Simulation summary

## Ti3SiC2 on AlGaAs2(110)
r2SCAN results
interface energy: -0.56 J/m2

## YPb2 on AlN(000-1)
r2SCAN results
interface energy: 1.28 J/m2